Relaxed structures from a DFT study of Cu on In's site at the In core of the Lomer edge dislocation in InP (F-43m)

They can include metastable forms and reference structures, such as a clean host or a free molecule. Learned potentials proposed many of the starting structures, and made any amorphous part.

The defect in the dipole's cell (CuIn279P280), relaxed in r2SCAN:
560
Lattice="20.6708 -20.9767 -2.0937 20.6722 20.9767 2.0832 0 0 16.707" pbc="T T T"
In 16.345 -0.894 -0.076
In 20.707 -18.761 -0.005
P 22.863 -17.257 -0.006
P 18.732 -17.21 -0.005
In 21.263 -12.77 -0.007
In 25.396 -12.799 -0.009
In 17.212 -12.646 -0.005
In 13.135 -12.448 -0.004
P 23.346 -11.258 -0.009
P 27.552 -11.342 -0.008
P 19.283 -11.199 -0.007
P 11.024 -11.096 -0.003
P 15.235 -11.099 -0.005
In 8.949 -6.934 0.003
In 13.128 -6.913 -0.008
In 17.195 -6.82 -0.006
In 21.186 -6.724 -0.013
In 25.347 -6.728 -0.008
In 29.577 -6.646 -0.008
In 33.805 -6.649 -0.009
P 11.031 -5.569 0.021
P 6.946 -5.428 -0.006
P 15.127 -5.403 -0.029
P 19.116 -5.203 -0.026
P 23.229 -5.218 -0.009
P 27.409 -5.171 -0.009
P 35.976 -5.175 -0.009
P 31.693 -5.057 -0.008
In 9.679 -1.188 0.035
In 12.415 -1.192 0.03
In 1.574 -0.764 0.002
In 5.733 -0.837 0.006
In 20.468 -0.769 -0.012
In 24.677 -0.735 -0.007
In 38.705 -0.734 -0.009
In 28.962 -0.647 -0.008
In 34.421 -0.646 -0.009
P 20.235 -20.208 2.083
In 23.125 -15.78 2.083
In 19.006 -15.742 2.083
P 25.281 -14.307 2.082
P 21.112 -14.247 2.083
P 17.12 -14.081 2.084
In 23.36 -9.754 2.079
In 27.544 -9.791 2.081
In 11.032 -9.686 2.083
In 15.227 -9.696 2.085
In 19.298 -9.749 2.082
P 8.919 -8.334 2.09
P 13.135 -8.319 2.082
P 25.448 -8.25 2.08
P 17.273 -8.248 2.081
P 21.312 -8.211 2.076
P 29.62 -8.201 2.08
In 11.03 -4.13 2.09
In 7.067 -4.013 2.088
In 15.004 -4.013 2.08
In 18.897 -3.767 2.079
In 23.01 -3.736 2.082
In 27.257 -3.66 2.081
In 36.127 -3.662 2.079
In 31.691 -3.507 2.08
P 9.081 -2.579 2.088
P 12.981 -2.588 2.088
P 5.26 -2.277 2.088
P 16.799 -2.271 2.07
P 20.879 -2.22 2.081
P 25.044 -2.206 2.082
P 38.344 -2.206 2.079
P 29.362 -2.115 2.081
P 34.025 -2.115 2.08
In 8.515 2.02 2.091
In 13.552 2.001 2.076
In 4.217 2.187 2.09
In 17.828 2.169 2.079
In 22.008 2.206 2.081
In 26.102 2.249 2.082
In 37.286 2.252 2.079
In 29.918 2.758 2.081
In 33.471 2.76 2.08
P 11.024 3.211 2.085
P 6.463 3.615 2.087
P 15.587 3.612 2.085
P 19.851 3.709 2.082
P 23.983 3.761 2.082
P 27.81 4.07 2.081
P 35.579 4.072 2.08
P 31.694 4.472 2.081
In 8.943 8.016 2.086
In 13.099 8.011 2.085
In 17.319 8.164 2.08
In 21.448 8.187 2.076
In 25.505 8.322 2.08
In 29.586 8.528 2.081
P 11.022 9.611 2.086
P 15.163 9.627 2.084
P 19.369 9.708 2.082
P 23.428 9.765 2.078
P 27.481 9.872 2.081
In 25.535 14.146 2.08
In 17.363 14.24 2.084
In 21.521 14.234 2.083
P 19.486 15.752 2.083
P 23.599 15.75 2.082
In 20.707 -18.761 4.171
P 22.863 -17.257 4.171
P 18.732 -17.209 4.172
In 21.263 -12.769 4.172
In 25.396 -12.798 4.172
In 17.213 -12.647 4.173
In 13.134 -12.447 4.174
P 23.346 -11.256 4.171
P 27.553 -11.342 4.17
P 19.284 -11.197 4.172
P 11.027 -11.088 4.174
P 15.236 -11.1 4.173
In 8.952 -6.921 4.174
In 13.106 -6.915 4.173
In 17.195 -6.83 4.172
In 21.201 -6.74 4.171
In 25.354 -6.731 4.17
In 29.58 -6.647 4.169
In 33.805 -6.65 4.168
P 11.025 -5.544 4.173
P 6.936 -5.435 4.174
P 15.118 -5.429 4.173
P 19.13 -5.226 4.171
P 23.236 -5.222 4.171
P 27.414 -5.172 4.169
P 35.975 -5.175 4.168
P 31.694 -5.058 4.168
In 9.666 -1.219 4.173
In 12.407 -1.228 4.174
In 16.329 -0.853 4.173
In 1.573 -0.765 4.176
In 5.733 -0.84 4.175
In 20.475 -0.773 4.172
In 24.683 -0.735 4.171
In 38.704 -0.734 4.167
In 28.965 -0.647 4.169
In 34.421 -0.646 4.168
P 7.944 0.619 4.175
P 14.116 0.617 4.173
P 3.759 0.738 4.176
P 18.293 0.735 4.172
P 22.483 0.765 4.171
P 26.699 0.828 4.17
P 36.691 0.829 4.167
P 30.578 1.376 4.169
P 32.812 1.378 4.169
In 11.023 4.807 4.174
In 6.656 5.111 4.175
In 15.39 5.101 4.173
In 19.59 5.184 4.172
In 23.711 5.226 4.171
In 27.698 5.506 4.17
In 35.693 5.508 4.168
In 31.695 5.827 4.169
P 8.921 6.449 4.175
P 13.124 6.446 4.174
P 17.435 6.662 4.173
P 21.603 6.721 4.172
P 25.596 6.89 4.17
P 29.59 7.137 4.171
P 33.8 7.137 4.168
In 11.021 11.174 4.174
In 15.169 11.177 4.173
In 19.354 11.209 4.172
In 23.419 11.212 4.169
In 27.494 11.273 4.171
P 17.268 12.719 4.172
P 25.445 12.72 4.167
P 13.097 12.772 4.173
P 21.405 12.754 4.171
In 19.704 17.238 4.172
In 23.823 17.213 4.172
P 21.84 18.757 4.171
P 20.236 -20.208 6.26
In 23.127 -15.781 6.26
In 19.006 -15.743 6.261
P 25.284 -14.311 6.261
P 21.113 -14.248 6.26
P 17.12 -14.082 6.262
In 23.359 -9.752 6.262
In 27.545 -9.79 6.258
In 11.033 -9.685 6.265
In 15.227 -9.695 6.26
In 19.298 -9.749 6.262
P 8.921 -8.333 6.258
P 13.135 -8.319 6.264
P 17.273 -8.248 6.264
P 21.311 -8.21 6.267
P 25.448 -8.25 6.26
P 29.62 -8.201 6.258
In 11.03 -4.131 6.257
In 7.067 -4.013 6.261
In 15.004 -4.014 6.266
In 18.897 -3.767 6.264
In 23.01 -3.736 6.26
In 27.257 -3.66 6.258
In 36.127 -3.662 6.256
In 31.691 -3.507 6.257
P 9.081 -2.579 6.259
P 12.981 -2.588 6.258
P 5.26 -2.277 6.263
P 16.799 -2.271 6.274
P 20.88 -2.22 6.262
P 25.044 -2.206 6.259
P 38.344 -2.207 6.255
P 29.362 -2.115 6.258
P 34.025 -2.115 6.256
In 8.515 2.02 6.259
In 13.552 2.001 6.271
In 4.217 2.187 6.263
In 17.828 2.168 6.265
In 22.008 2.207 6.261
In 26.101 2.249 6.259
In 37.286 2.252 6.255
In 29.918 2.758 6.257
In 33.471 2.76 6.257
P 11.024 3.211 6.263
P 6.463 3.615 6.263
P 15.587 3.612 6.262
P 19.851 3.709 6.262
P 23.983 3.762 6.26
P 27.81 4.07 6.258
P 35.579 4.072 6.257
P 31.694 4.473 6.257
In 8.943 8.017 6.263
In 13.1 8.011 6.263
In 17.32 8.165 6.265
In 21.449 8.188 6.268
In 25.504 8.321 6.26
In 29.59 8.533 6.258
P 11.022 9.612 6.262
P 15.164 9.628 6.262
P 19.369 9.709 6.263
P 23.429 9.768 6.263
P 27.48 9.87 6.259
In 25.529 14.142 6.258
In 17.361 14.239 6.261
In 21.517 14.233 6.26
P 23.594 15.748 6.259
P 19.483 15.751 6.26
In 20.71 -18.762 8.348
P 22.868 -17.259 8.348
P 18.733 -17.211 8.349
In 21.263 -12.77 8.349
In 25.395 -12.798 8.348
In 17.211 -12.646 8.35
P 23.346 -11.257 8.35
P 27.552 -11.341 8.347
In 8.95 -6.933 8.347
In 25.347 -6.728 8.348
In 29.577 -6.646 8.347
In 33.804 -6.649 8.346
P 11.031 -5.568 8.327
P 27.409 -5.17 8.348
P 35.975 -5.174 8.345
P 31.692 -5.057 8.346
In 9.68 -1.188 8.312
In 12.416 -1.192 8.317
In 5.734 -0.837 8.345
In 24.677 -0.735 8.348
In 38.705 -0.734 8.343
In 28.962 -0.647 8.346
In 34.421 -0.646 8.345
P 18.287 0.731 8.349
P 22.48 0.765 8.349
P 26.696 0.826 8.348
P 36.691 0.829 8.344
P 30.577 1.375 8.345
P 32.811 1.377 8.345
In 11.023 4.809 8.35
In 27.695 5.505 8.346
In 35.692 5.507 8.345
In 31.694 5.827 8.346
P 25.591 6.887 8.349
P 29.588 7.136 8.345
P 33.799 7.136 8.345
In 27.495 11.275 8.345
P 21.405 12.756 8.349
In 19.704 17.238 8.348
In 23.823 17.213 8.347
P 21.84 18.757 8.348
In 13.135 -12.448 8.35
P 19.283 -11.199 8.351
P 11.024 -11.095 8.35
P 15.235 -11.099 8.35
In 13.129 -6.912 8.354
In 17.195 -6.82 8.351
In 21.186 -6.723 8.356
P 6.948 -5.426 8.356
P 15.127 -5.403 8.375
P 19.116 -5.203 8.369
P 23.229 -5.218 8.351
In 16.346 -0.895 8.421
In 1.574 -0.764 8.351
In 20.468 -0.769 8.355
P 7.942 0.627 8.352
P 14.14 0.624 8.361
P 3.76 0.74 8.352
In 6.66 5.106 8.355
In 15.384 5.093 8.358
In 19.575 5.159 8.367
In 23.705 5.222 8.351
P 13.123 6.446 8.35
P 8.921 6.451 8.351
P 17.431 6.655 8.354
P 21.589 6.705 8.357
In 11.021 11.174 8.351
In 15.168 11.178 8.351
In 19.354 11.213 8.351
In 23.422 11.219 8.35
P 17.267 12.72 8.35
P 25.448 12.725 8.35
P 13.096 12.773 8.351
P 20.247 -20.21 10.437
In 23.127 -15.781 10.436
In 19.006 -15.743 10.437
P 25.283 -14.31 10.436
P 21.113 -14.249 10.437
P 17.119 -14.082 10.437
In 27.543 -9.789 10.435
In 11.03 -9.693 10.438
In 15.23 -9.695 10.439
In 19.296 -9.747 10.438
In 23.356 -9.75 10.438
P 8.923 -8.333 10.438
P 13.131 -8.325 10.438
P 17.272 -8.245 10.44
P 21.308 -8.207 10.442
P 25.446 -8.249 10.436
P 29.619 -8.201 10.435
In 11.049 -4.195 10.419
In 7.072 -4.007 10.447
In 18.801 -3.698 10.441
In 22.981 -3.728 10.438
In 27.245 -3.656 10.436
In 36.129 -3.661 10.433
In 31.687 -3.506 10.434
P 9.132 -2.599 10.388
P 12.963 -2.607 10.384
P 5.276 -2.266 10.443
P 20.846 -2.218 10.445
P 25.025 -2.206 10.437
P 38.349 -2.206 10.432
P 29.354 -2.114 10.436
P 34.025 -2.115 10.433
In 8.544 2.028 10.43
In 4.225 2.189 10.436
In 21.993 2.201 10.441
In 26.094 2.247 10.436
In 37.287 2.252 10.432
In 29.915 2.757 10.433
In 33.468 2.759 10.434
P 11.025 3.217 10.439
P 6.477 3.606 10.445
P 15.567 3.6 10.442
P 23.972 3.754 10.439
P 27.805 4.067 10.435
P 35.577 4.071 10.433
P 31.691 4.472 10.434
In 8.942 8.019 10.439
In 13.098 8.011 10.44
In 17.318 8.166 10.44
In 21.449 8.192 10.439
In 25.505 8.323 10.436
In 29.586 8.528 10.434
P 11.022 9.613 10.439
P 15.162 9.628 10.439
P 19.368 9.71 10.438
P 23.43 9.769 10.437
P 27.482 9.872 10.435
In 25.537 14.149 10.439
In 17.363 14.241 10.438
In 21.521 14.236 10.438
P 19.486 15.753 10.438
P 23.599 15.751 10.437
In 15.063 -3.956 10.466
In 13.544 1.965 10.48
In 17.782 2.112 10.473
P 19.815 3.667 10.457
P 16.766 -2.122 10.626
In 20.71 -18.761 12.526
P 22.868 -17.26 12.524
P 18.733 -17.211 12.525
In 21.262 -12.77 12.525
In 25.395 -12.798 12.524
In 17.212 -12.647 12.526
In 13.134 -12.449 12.527
P 23.345 -11.258 12.524
P 27.551 -11.341 12.523
P 19.283 -11.199 12.525
P 11.024 -11.096 12.527
P 15.235 -11.101 12.526
In 8.952 -6.934 12.528
In 13.118 -6.923 12.527
In 17.203 -6.813 12.526
In 21.173 -6.713 12.525
In 25.342 -6.726 12.524
In 29.575 -6.645 12.523
In 33.804 -6.648 12.522
P 11.03 -5.559 12.527
P 6.948 -5.429 12.528
P 15.115 -5.417 12.527
P 19.111 -5.185 12.525
P 23.223 -5.216 12.524
P 27.406 -5.171 12.523
P 35.975 -5.174 12.522
P 31.691 -5.057 12.522
In 9.603 -1.359 12.528
In 12.672 -1.334 12.527
In 1.589 -0.764 12.53
In 5.759 -0.833 12.529
Cu 16.264 -0.824 12.526
In 20.359 -0.761 12.525
In 24.641 -0.736 12.524
In 38.711 -0.734 12.521
In 28.95 -0.645 12.523
In 34.422 -0.646 12.522
P 8.03 0.608 12.528
P 14.261 0.586 12.527
P 18.06 0.578 12.526
P 3.785 0.743 12.53
P 22.416 0.743 12.525
P 26.671 0.82 12.524
P 36.694 0.828 12.52
P 30.571 1.375 12.522
P 32.806 1.375 12.522
In 11.016 4.812 12.528
In 6.66 5.11 12.529
In 15.385 5.092 12.527
In 19.581 5.171 12.525
In 23.706 5.224 12.524
In 27.695 5.503 12.523
In 35.692 5.507 12.521
In 31.693 5.825 12.522
P 13.121 6.445 12.527
P 8.919 6.455 12.528
P 17.43 6.657 12.526
P 21.594 6.712 12.525
P 25.592 6.888 12.523
P 29.587 7.134 12.522
P 33.799 7.135 12.521
In 11.02 11.175 12.528
In 15.168 11.179 12.527
In 19.354 11.213 12.526
In 23.421 11.218 12.525
In 27.496 11.274 12.524
P 17.267 12.721 12.527
P 25.448 12.723 12.525
P 13.095 12.773 12.527
P 21.405 12.756 12.525
In 19.71 17.239 12.526
In 23.833 17.215 12.525
P 21.85 18.759 12.525
P 16.765 -2.122 14.426
P 20.236 -20.208 14.614
In 23.127 -15.782 14.613
In 19.006 -15.743 14.613
P 25.284 -14.312 14.61
P 21.113 -14.249 14.612
P 17.119 -14.082 14.614
In 27.543 -9.79 14.611
In 11.03 -9.693 14.616
In 15.23 -9.695 14.613
In 19.296 -9.747 14.613
In 23.356 -9.75 14.61
P 8.923 -8.333 14.618
P 13.131 -8.325 14.616
P 17.272 -8.245 14.612
P 21.308 -8.207 14.608
P 25.446 -8.249 14.611
P 29.619 -8.201 14.611
In 11.048 -4.194 14.636
In 7.071 -4.009 14.611
In 15.062 -3.956 14.587
In 18.801 -3.699 14.609
In 22.981 -3.728 14.611
In 27.244 -3.656 14.61
In 36.129 -3.661 14.61
In 31.688 -3.506 14.61
P 5.276 -2.267 14.616
P 20.845 -2.218 14.605
P 25.025 -2.206 14.611
P 38.349 -2.206 14.609
P 29.354 -2.115 14.61
P 34.025 -2.115 14.61
In 8.544 2.028 14.628
In 13.544 1.966 14.574
In 17.782 2.112 14.578
In 4.225 2.189 14.623
In 21.993 2.201 14.608
In 26.094 2.247 14.611
In 37.287 2.252 14.609
In 29.915 2.757 14.611
In 33.468 2.759 14.609
P 11.025 3.217 14.616
P 6.477 3.606 14.612
P 15.568 3.6 14.612
P 19.815 3.667 14.594
P 23.972 3.754 14.61
P 27.805 4.066 14.61
P 35.577 4.07 14.609
P 31.691 4.472 14.61
In 8.942 8.019 14.618
In 13.098 8.011 14.615
In 17.317 8.165 14.613
In 21.449 8.192 14.612
In 25.505 8.322 14.611
In 29.587 8.527 14.611
P 11.022 9.613 14.616
P 15.162 9.628 14.615
P 19.368 9.71 14.614
P 23.43 9.768 14.612
P 27.482 9.871 14.612
In 25.533 14.146 14.612
In 17.363 14.241 14.615
In 21.521 14.235 14.613
P 19.486 15.753 14.614
P 23.6 15.753 14.613
P 9.13 -2.6 14.667
P 12.962 -2.607 14.67
P 7.941 0.627 16.705
P 14.14 0.625 16.692
P 3.76 0.74 16.708
P 18.287 0.732 16.702
P 22.48 0.765 16.7
P 26.696 0.827 16.7
P 36.691 0.829 16.697
P 30.577 1.375 16.699
P 32.811 1.378 16.699
In 11.023 4.809 16.705
In 6.66 5.105 16.703
In 15.384 5.093 16.696
In 19.575 5.158 16.684
In 23.705 5.222 16.698
In 27.694 5.503 16.699
In 35.692 5.506 16.698
In 31.693 5.826 16.699
P 13.122 6.446 16.704
P 8.921 6.45 16.705
P 17.431 6.654 16.699
P 21.589 6.704 16.693
P 25.591 6.887 16.698
P 29.587 7.134 16.699
P 33.799 7.135 16.698
In 11.02 11.175 16.704
In 15.168 11.179 16.703
In 19.354 11.213 16.701
In 23.421 11.218 16.7
In 27.496 11.274 16.7
P 17.268 12.72 16.703
P 25.448 12.723 16.699
P 13.095 12.773 16.704
P 21.406 12.756 16.701
In 19.71 17.239 16.702
In 23.833 17.215 16.702
P 21.85 18.759 16.701
